DFT results

## Hf$_3$WO$_8$ (P2), neutral hafnium monovacancy (site 1 of 3), 24-atom cell, chemical potentials of the pure elements
vdW-DF2 results
remark: doubtful: it includes the strain energy of another functional's geometry
formation energy E$_f$: 3.88 eV

## C15 GdNi$_2$, lutetium incorporated on the gadolinium sublattice, 1 in every 8 substituted
PBEsol results
energy of substitution: -0.20 eV

## Cs$_4$AuCuAs$_2$ (C2/m), neutral copper monovacancy, 32-atom supercell
PBEsol results
remark: doubtful
net spin magnetic moment per cell: 0.193 Bohr magnetons
max. atomic spin moment m$_s$: 0.032 Bohr magnetons

## Cr3Se8 (R-3)
HSEsol results
max. atomic spin moment m$_s$: 2.987 Bohr magnetons

## ordered CdAl$_{0.75}$Ga$_{0.25}$BiTe (R3m)
SevenNet-0 (machine-learned potential) results
Voigt–Reuss–Hill shear modulus: 10.45 GPa
modulus of elasticity (Hill average): 28.51 GPa
single-crystal elastic constant C11: 49.21 GPa
single-crystal elastic constant C12: 27.38 GPa
single-crystal elastic constant C13: 26.30 GPa
single-crystal elastic constant C33: 56.00 GPa

## Y$_2$BiSbO$_6$ (R3)
PBEsol results
formation energy per atom: -2.46 eV per atom

## delta-AuSn (P63/mmc), Ru substituting for Au, 1 in 16
r²SCAN+rVV10 results
remark: doubtful: it includes the strain energy of another functional's geometry
energy of substitution: 0.31 eV

## MnTiF6 (Fm-3m), (001) surface, 4.0 Å film
HSE06 results
calculated E$_{gap}$: 4.28 eV

## Ti$_2$NbIn (Fm$\bar{3}$m)
vdW-DF-cx results
density of states within about 0.2 eV of the Fermi energy: 0.902 states/eV per atom
Fermi-surface average of v$_F$: 3.489 10⁵ m/s

## LaPdNiSb2 (P4/nmm)
r²SCAN+rVV10 results
density of states within about 0.4 eV of the Fermi energy: 0.409 states/eV per atom

## Ca$_2$LaBiO$_6$ (R$\bar{3}$), (11$\bar{2}$0) slab, 9.0 Å thick
r²SCAN+D3(BJ)-ATM results
surface energy γ: 1.10 J/m2

## CaMgAgGaSe$_4$ (I$\bar{4}$)
PBEsol results
volume per atom: 27.1 Å³ per atom